Simulation summary

Formula & Space group & System & Method & Remark & Electron effective mass m* [m_0] \\
\hline
tin mercury sulfide (SnHg$_3$S$_4$) & No. 215 & +1% biaxial strain in the (001) plane & HSE06 & doubtful & 0.32 \\
Al3Cu3SeS5 & P31m & on the lattice of Sc3Cu3SeS5 & PBEsol & - & 0.31 \\
cadmium zinc tin oxide (CdZnSnO$_4$) & No. 51 & -3% uniaxial strain along [001] & r2SCAN & - & 0.21 \\
PbFBr & No. 63 & - & rVV10 & - & 0.36 \\
higher manganese silicide Mn$_4$Si$_7$ & - & +0.8% uniaxial strain along [001] & AM05 & doubtful & 4.98 \\
Ba$_2$AlGaSn$_2$H$_2$ & No. 156 & - & GLLB-SC & - & 0.06 \\
C$_3$H$_8$ClNO$_4$ & No. 14 & at 3 GPa & r2SCAN+D3(BJ) & - & 1.36 \\
NaGaCl$_3$Br & No. 9 & - & r2SCAN & - & 0.64 \\